Calculated properties

Formula  Functional  Remark  Result
MoH2Cp2 adsorbed on Mo(110)  rev-vdW-DF2  an adsorbate's ring lies on the surface, and has nearly left its metal; some starts fell apart, so it may be short-lived  vibrational zero-point energy change accompanying adsorption -0.2 eV; net atoms-in-molecules (AIM) charge of the adsorbate -1.45 e
adsorbed CHCOH on the Al/Cu-terminated (001) facet of the η2 phase of CuAl (lattice parameters a > c > b)  rev-vdW-DF2  -  vibrational zero-point energy change accompanying adsorption 0.08 eV; net atoms-in-molecules (AIM) charge of the adsorbate -1.43 e; work-function difference between the surface with and without the adsorbate, one adsorbate per 1.23 nm² 0.07 eV; highest-frequency harmonic mode of the adsorbate 3532 1/cm
AlH(N(CH3)2)2 adsorbed on Al-terminated NiAl(100)  rev-vdW-DF2  -  vibrational zero-point energy change accompanying adsorption 0.05 eV; work-function difference between the surface with and without the adsorbate, one adsorbate per 1.0 nm² -0.57 eV; highest-frequency harmonic mode of the adsorbate 2977 1/cm
Al(CH2CHCH2)Cl2 adsorbed on Al-terminated Ni2Al3(10-11)  rev-vdW-DF2  -  vibrational zero-point energy change accompanying adsorption -0.03 eV; net atoms-in-molecules (AIM) charge of the adsorbate -2.39 e; work-function difference between the surface with and without the adsorbate, one adsorbate per 1.21 nm² 0.27 eV; highest-frequency harmonic mode of the adsorbate 2945 1/cm
Ti(CH3)2Cp2 adsorbed on Si/Ti-terminated C54-TiSi2(131) (axes a < b < c)  rev-vdW-DF2  -  vibrational zero-point energy change accompanying adsorption 0 eV; net atoms-in-molecules (AIM) charge of the adsorbate -0.14 e; work-function difference between the surface with and without the adsorbate, one adsorbate per 1.84 nm² -0.89 eV; highest-frequency harmonic mode of the adsorbate 3156 1/cm
Al(CH3CH(CH2)CH3)3 adsorbed on Al/Cu-terminated θ-CuAl2(101)  rev-vdW-DF2  some starts fell apart, so it may be short-lived  vibrational zero-point energy change accompanying adsorption -0.03 eV; net atoms-in-molecules (AIM) charge of the adsorbate -0.22 e; work-function difference between the surface with and without the adsorbate, one adsorbate per 1.88 nm² -0.05 eV; highest-frequency harmonic mode of the adsorbate 3018 1/cm
CH$_{3}$C(O)CHCCH$_{2}$* on Al/Ru-terminated RuAl(110)  rev-vdW-DF2  -  vibrational zero-point energy change accompanying adsorption 0.03 eV; net atoms-in-molecules (AIM) charge of the adsorbate -1.21 e; work-function difference between the surface with and without the adsorbate, one adsorbate per 1.01 nm² -0.74 eV; highest-frequency harmonic mode of the adsorbate 3044 1/cm